First-principles data

## AlB2(10-11) (P6/mmm) on top of ZrOS(110) (P2_13)
r2SCAN+rVV10 with HSE06 band edges results
remark: this method failed a lab check: a barrier's change between two metals on one substrate
electron barrier: 0.77 eV
hole barrier: 2.71 eV